DFT results

With RPBE//rev-vdW-DF2, we obtain for the dissociation of adsorbed O3 into adsorbed O2 and O on O-precovered Ir(111) (5.8 O atoms per nm²) (slab area 1.03 × 10⁻¹⁴ cm² per cell) (remark: an adsorbed state may be short-lived; it may split as it lands; no saddle was found on the path) an energy of the proposed path's top above the adsorbed reactant of 0.00 eV.

Calculations on the reaction Al(CH3CH(CH2)CH3)(CH3)* → Al(CH3CH(CH2)CH3)* + CH3* on Al-terminated Al3Ta(110) with RPBE//rev-vdW-DF2 (remark: no saddle, as the path falls straight to the products) yield an energy of the proposed path's top above the adsorbed reactant of 0.15 eV.

Calculations on the reaction Ru(chd)(CO)2* → Ru(chd)(CO)* + CO* on Ru(10-11) (chd: 1,3-cyclohexadiene) with RPBE//rev-vdW-DF2 (remark: no saddle was found on the path) yield an energy of the proposed path's top above the adsorbed reactant of 0.14 eV.

With rev-vdW-DF2, we obtain for the reaction SiH3OC(CH3)(CHC(CH3)(O))* → acac* + SiH3* on Rh(111) (acac: acetylacetonate) (remark: this method missed its lab check; a lower, chelated state may have been missed; the barrier may be far too high, as the path may not begin at the reactant's lowest pose; it probably has a faster way to split; no saddle was found on the path; a reactant or product has no intact minimum; further bonds break past the saddle) an energy of the proposed path's top above the adsorbed reactant of 0.94 eV.

Calculations on the reaction SiFI2* → SiI2* + F* on Ni/Si-terminated NiSi(111) with optB88-vdW//rev-vdW-DF2 (remark: the same calculation in rev-vdW-DF2 missed its lab check; no saddle was found on the path) yield an energy of the proposed path's top above the adsorbed reactant of 0.50 eV.

With rev-vdW-DF2, we obtain for the reaction Al(C2H5)2(Cp)* → Al(C2H5)2* + (Cp)* on Al/Co-terminated CoAl(110) (remark: this method missed its lab check; the program warned about an electronic state; no saddle was found on the path) an energy of the proposed path's top above the adsorbed reactant of 0.53 eV and an energy of the proposed path's top relative to the gas-phase reactant of -2.54 eV.

With rev-vdW-DF2, we obtain for the reaction Al(EtCp)I* → Al(EtCp)* + I* on Al/Ni-terminated NiAl(110) (remark: this method missed its lab check; no saddle was found on the path) an energy of the proposed path's top above the adsorbed reactant of 0.00 eV.

Calculations on the reaction Al(CH3CH(CH2)CH3)(Cp)* → Al(Cp)* + CH3CH(CH2)CH3* on Al-terminated γ-TiAl(110) with rev-vdW-DF2 (remark: this method missed its lab check; no saddle, as the path falls straight to the products) yield an energy of the proposed path's top above the adsorbed reactant of 0.05 eV.

Calculations on the reaction cyclo[CH(SiCl)CHCHCHCH]* → cyclo[CH(Si)CHCHCHCH]* + Cl* on Ni-terminated δ-Ni2Si(100) (axes b < a < c) with RPBE//rev-vdW-DF2 (remark: no saddle, as the path falls straight to the products) yield an energy of the proposed path's top above the adsorbed reactant of 0.00 eV.

Calculations on *SiH2F2 → *SiHF2 + *H on Mo3Si(110) (Si-terminated) with RPBE//rev-vdW-DF2 (remark: no saddle was found on the path; the top lies below the separated reactants or products) yield an energy of the proposed path's top above the adsorbed reactant of 0.22 eV and an energy of the proposed path's top relative to the gas-phase reactant of -0.65 eV.

Calculations on the bond scission of adsorbed AlH2F that gives AlHF* and H* on tungsten (110) with optB88-vdW//rev-vdW-DF2 (remark: the same calculation in rev-vdW-DF2 missed its lab check; no saddle, as the path falls straight to the products) yield an energy of the proposed path's top above the adsorbed reactant of 0.04 eV and an energy of the proposed path's top relative to the gas-phase reactant of -3.13 eV.

With rev-vdW-DF2, we obtain for the elementary step MoO2Br2* → MoO2Br* + Br* on Si-covered Mo(110) with 10.7 preadsorbed Si atoms per nm² (slab area 1.12 × 10⁻¹⁴ cm² per cell) (remark: this method missed its lab check on clean surfaces' barriers; an adsorbed state may be short-lived; no saddle, as the path falls straight to the products; the top lies below the separated reactants or products) an energy of the proposed path's top above the adsorbed reactant of -0.03 eV.

With rev-vdW-DF2, we obtain for the reaction Mo(CO)6* → Mo(CO)5* + CO* on Si-terminated tetragonal MoSi2(112) precovered with 15.7 Si per nm² (slab area 1.65 × 10⁻¹⁴ cm² per cell) (remark: this method missed its lab check on clean surfaces' barriers; the surface itself rearranges; the layer rearranges into a lower form than its reference; the barrier may be far too high, as the path may not begin at the reactant's lowest pose; the search may have missed a lower arrangement of the layer; the layer is metastable; the barrier may be far too high, as the top wasn't joined to the reactant; no saddle, as the path falls straight to the products) an energy of the proposed path's top above the adsorbed reactant of 0.58 eV and an energy of the proposed path's top above the separately adsorbed products of 0.91 eV.

Calculations on the reaction TaCp(CO)* → Ta(CO)* + (Cp)* on N-terminated ε-TaN(10-11) with rev-vdW-DF2 (remark: this method missed its lab check; no saddle, and the path may rise further) yield an energy of the proposed path's top above the adsorbed reactant of 1.53 eV.

Calculations on the elementary step Al(CH3)3* + * → Al(CH3)2* + CH3* on Al-terminated Al3Ti(110) with optB88-vdW//rev-vdW-DF2 (remark: the same calculation in rev-vdW-DF2 missed its lab check; no saddle, as the path falls straight to the products; further bonds break past the saddle; the top lies below the separated reactants or products) yield an energy of the proposed path's top above the adsorbed reactant of -0.07 eV and an energy of the proposed path's top relative to the gas-phase reactant of -0.96 eV.

Calculations on the reaction Al(CH3CH(CH2)CH3)2(Cp)* → Al(CH3CH(CH2)CH3)2* + (Cp)* on Al-terminated θ-CuAl2(001) with r2SCAN+rVV10//rev-vdW-DF2 (remark: the same calculation in rev-vdW-DF2 missed its lab check; an earlier saddle may be higher; no saddle was found on the path) yield an energy of the proposed path's top above the adsorbed reactant of 0.03 eV and an energy of the proposed path's top relative to the gas-phase reactant of -1.25 eV.

Calculations on the reaction Al(C2H5)(Cp)* → Al(Cp)* + C2H5* on Al/Ir-terminated IrAl(110) with r2SCAN+rVV10//rev-vdW-DF2 (remark: the same calculation in rev-vdW-DF2 missed its lab check; no saddle, as the path falls straight to the products) yield an energy of the proposed path's top above the adsorbed reactant of 1.48 eV.

Calculations on the reaction Ni(dmap)* → Ni* + dmap* on Si-terminated NiSi2(111) (dmap: 1-dimethylamino-2-propoxide) with optB88-vdW//rev-vdW-DF2 (remark: the same calculation in rev-vdW-DF2 missed its lab check; no saddle was found on the path) yield an energy of the proposed path's top above the adsorbed reactant of 0.56 eV.

Calculations on the reaction Ti(NH2)CpCl3* → Ti(HCl)Cp(NH)Cl2* on N/Ti-terminated TiN(100) with rev-vdW-DF2 (remark: this method missed its lab check; no saddle, and the path may rise further; a reactant or product has no intact minimum) yield an energy of the proposed path's top above the adsorbed reactant of 2.33 eV.

Calculations on the reaction Al(CH3CH(CH2)CH3)2(acac)* → Al(CH3CH(CH2)CH3)2* + acac* on Al-terminated RuAl(100) (acac: acetylacetonate) with rev-vdW-DF2 (remark: this method missed its lab check; a lower path, on which other bonds change too, may exist; a much lower path may exist; no saddle, and the path may rise further) yield an energy of the proposed path's top above the adsorbed reactant of 2.52 eV and an energy of the proposed path's top relative to the gas-phase reactant of -0.39 eV.

With RPBE//rev-vdW-DF2, we obtain for the reaction SiN(CH3)2* → N(CH3)2* + Si* on Si-terminated tetragonal WSi2(112) (remark: no saddle, as the path falls straight to the products; the top lies below the separated reactants or products) an energy of the proposed path's top above the adsorbed reactant of -0.12 eV.

Calculations on the decomposition of Si2H6* into SiH3SiH2* and H* over Si-terminated C54 TiSi2(111) with CH3CH(CH3)O preadsorbed at 4.4 × 10¹⁴ cm⁻² (slab area 1.36 × 10⁻¹⁴ cm² per cell) with r2SCAN+rVV10//rev-vdW-DF2 (remark: the same calculation in rev-vdW-DF2 missed its lab check on clean surfaces' barriers; the surface itself rearranges; the layer rearranges into a lower form than its reference; an adsorbed state may be short-lived; the layer has a lower arrangement that the search missed; counts from the reactant's rearranged layer; the top may be too high, as its layer is in a higher form than the reactant's; the search may have missed a lower arrangement of the layer; the barrier may be far too high, as the top wasn't joined to the reactant; no saddle, as the path falls straight to the products; further bonds break past the saddle) yield an energy of the proposed path's top above the adsorbed reactant of 0.83 eV.

Calculations on the surface reaction RhCl2* → RhCl* + Cl* on the Si-terminated MnP-type RhSi(011) surface (axes b < a < c) with RPBE//rev-vdW-DF2 (remark: no saddle was found on the path; the top lies below the separated reactants or products) yield an energy of the proposed path's top above the adsorbed reactant of -0.29 eV.

With optB88-vdW//rev-vdW-DF2, we obtain for the reaction Cu(CF3C(O)CC(CF3)O)(vtms)* → Cu(vtms)* + CF3C(O)CC(CF3)O* on Cu(111) (vtms: vinyltrimethylsilane, SiC5H12) (remark: the same calculation in rev-vdW-DF2 missed its lab check; no saddle was found on the path; the top lies below the separated reactants or products) an energy of the proposed path's top above the adsorbed reactant of 0.02 eV.